First-principles data

With DFT-PBEsol, we obtain for CuZr2Hf (space group P4/mmm) a formation energy from the elements of -0.10 eV per atom.
With DFT-PBEsol, we obtain for RhCaSi5 (space group P4/mmm) a formation energy from the elements of -0.24 eV per atom.
With optB88-vdW, we obtain for NiS6F2 (space group C2/m) a formation energy from the elements of -0.70 eV per atom.
With hybrid DFT (HSE06), we obtain for HfPtGe (space group P63mc) (remark: doubtful: it includes the strain energy of another functional's geometry) a formation energy from the elements of -1.05 eV per atom.